With MS1, we obtain for uranium palladium silicide (UPd2Si2) (I4/mmm) (+2.4% (001) biaxial strain) a magnetic moment of 0.00 μ_B/atom.
Calculations on PtVSe3Te (Cm) (+2% (100) biaxial strain) with r²SCAN+D3(BJ) yield a highest spin magnetic moment among all atomic sites of 1.403 μB, a strain energy of 7.144 meV per atom and a mean in-plane stress σ_∥ (positive = tensile) of 2.481 GPa.
With HSE06@PBE, we obtain for a two-dimensional (2D) nanosheet of SnGeS3 (biaxially strained in plane by +3%) a CBM depth below vacuum of 3.56 eV.
Calculations on SrAu4Sb4 (I4/m) with SOGGA (remark: doubtful: it includes the strain energy of another functional's geometry) yield a ΔE_f of -0.20 eV/atom.
Calculations on mercury cadmium telluride (Hg2Cd3Te5) (R3m) (+2% (11-20) biaxial strain, out-of-plane dimension fixed) with BLYP+D3(BJ) yield a strain energy of 7.239 meV per atom and a mean in-plane stress σ_∥ (positive = tensile) of 1.637 GPa.
Calculations on SrCsCO3F (P-6m2) (-1% (11-20) biaxial strain) with PBEsol yield a calculated minimum direct band gap of 4.434 eV.
Calculations on LaH2I (R-3m) with rev-vdW-DF2 yield a B_0 of 32 GPa.
Calculations on Y8AsP3Sb4 (I4/mmm) with r2SCAN yield a density of states N(E) averaged over approximately E_F ± 0.4 eV of 0.100 states/eV per atom.